Calculated properties

| Compound | Symmetry | System | Theory | Remark | Result |
|---|---|---|---|---|---|
| beta-Ga2O3 | - | Be-vacancy pair (Be_Ga–V_O) | PBE0 | - | binding energy (positive if they attract) (Be_Ga(-1) + v_O(+2) → Be_Ga–v_O(+1)) 1.88 eV; binding energy (positive if they attract) (Be_Ga(-1) + v_O(0) → Be_Ga–v_O(-1)) 0.26 eV |
| wurtzite AlN | P63mc | Hf on Al's site next to Li on Al's site | r2SCAN | - | binding energy (positive if they attract) (Hf_Al(+1) + Li_Al(0) → Hf_Al–Li_Al(+1)) 0.39 eV; binding energy (positive if they attract) (Hf_Al(+1) + Li_Al(-1) → Hf_Al–Li_Al(0)) 0.80 eV; binding energy (positive if they attract) (Hf_Al(+1) + Li_Al(-2) → Hf_Al–Li_Al(-1)) 1.36 eV |
| ZnGaInO4 | P2/m, no. 10 | N-vacancy pair (N_O–V_Zn), ordered alloy phase | r2SCAN | the host may rearrange around N_O–v_Zn(+1); N_O–v_Zn can rearrange into a lower defect; the host may rearrange around v_Zn(+1); a lower state of v_Zn(+1) may be missing | binding energy (positive if they attract) (N_O(0) + v_Zn(+1) → N_O–v_Zn(+1)) 3.14 eV |
| monoclinic HfO2 | P21/c, no. 14 | In-Lu pair (In_Hf–Lu_Hf) | HSE06 | the host may rearrange around In_Hf–Lu_Hf(0) | binding energy (positive if they attract) (between neutral defects) 1.31 eV |
| C-type Sc2O3 | - | vacancy-H pair (V_Sc–H_i) | PBE0 | - | binding energy (positive if they attract) (v_Sc(-1) + H_i(+1) → v_Sc–H_i(0)) 1.68 eV; binding energy (positive if they attract) (v_Sc(-3) + H_i(+1) → v_Sc–H_i(-2)) 2.00 eV; binding energy (positive if they attract) (v_Sc(-3) + H_i(-1) → v_Sc–H_i(-4)) -0.74 eV |
| CuAu-I ordered GaInAs2 | - | S-Zn pair (S_As–Zn_Ga), ordered alloy phase | r2SCAN | - | binding energy (positive if they attract) (S_As(+1) + Zn_Ga(-1) → S_As–Zn_Ga(0)) 0.50 eV |
| GaN | - | P-Sn pair (P_N–Sn_Ga) | r2SCAN | - | binding energy (positive if they attract) (P_N(0) + Sn_Ga(+1) → P_N–Sn_Ga(+1)) -0.14 eV |
| zinc-blende InP | F-43m | S on P's site next to Zn on In's site | r2SCAN | - | binding energy (positive if they attract) (S_P(+1) + Zn_In(-1) → S_P–Zn_In(0)) 0.41 eV |
| low quartz (SiO2) | - | C-S pair (C_Si–S_O) | r2SCAN | C_Si–S_O(-2) can rearrange into a lower defect; some electrons of C_Si–S_O(-2) may be the host's own; C_Si–S_O can rearrange into a lower defect; the host may rearrange around C_Si–S_O(-2); some electrons of C_Si(-2) may be the host's own; the host may rearrange around C_Si(-2) | binding energy (positive if they attract) (C_Si(-2) + S_O(0) → C_Si–S_O(-2)) 1.64 eV |
| ZrHfO4 | Pc, no. 7 | La-Sc pair (La_Zr–Sc_Hf), ordered alloy phase | r2SCAN | the host may rearrange around La_Zr–Sc_Hf(+2); the host may rearrange around La_Zr(+1); the host may rearrange around Sc_Hf(+1) | binding energy (positive if they attract) (La_Zr(+1) + Sc_Hf(+1) → La_Zr–Sc_Hf(+2)) 0.59 eV |
| zinc-blende SiGe | - | P-vacancy pair (P_Si–V_Si), ordered alloy phase | HSE06 | P_Si–v_Si(-2) can rearrange into a lower defect; P_Si–v_Si can rearrange into a lower defect; P_Si(+1) can rearrange into a lower defect | binding energy (positive if they attract) (P_Si(+1) + v_Si(-3) → P_Si–v_Si(-2)) 1.00 eV |
| monoclinic ZrO2 | P21/c | C on O's site next to Mg on Zr's site | r2SCAN | - | binding energy (positive if they attract) (C_O(+2) + Mg_Zr(-2) → C_O–Mg_Zr(0)) 1.78 eV; binding energy (positive if they attract) (C_O(0) + Mg_Zr(-2) → C_O–Mg_Zr(-2)) 0.49 eV; binding energy (positive if they attract) (C_O(-2) + Mg_Zr(-2) → C_O–Mg_Zr(-4)) -1.27 eV |
| ZnO | - | N-S pair (N_O–S_O) | HSE06 | N_O–S_O(+4) may not be converged; N_O–S_O can rearrange into a lower defect; the host may rearrange around N_O(+3) | binding energy (positive if they attract) (N_O(+3) + S_O(0) + h⁺ → N_O–S_O(+4)) 0.90 eV |
| alpha-Al2O3 | R-3c, no. 167 | La-H pair (La_Al–H_i) | HSE06 | the host may rearrange around La_Al–H_i(+3) | binding energy (positive if they attract) (Fermi level at the valence band's top) -0.15 eV |
| β-Si3N4 | P63/m, no. 176 | C-Si pair (C_N–Si_N) | PBE0 | the host may rearrange around C_N–Si_N(+2) | binding energy (positive if they attract) (C_N(+1) + Si_N(+1) → C_N–Si_N(+2)) 0.96 eV |
| rutile GeO2 | P42/mnm | interstitial H next to interstitial H | r2SCAN | - | binding energy (positive if they attract) (H_i(+1) + H_i(+1) → H_i–H_i(+2)) -0.26 eV |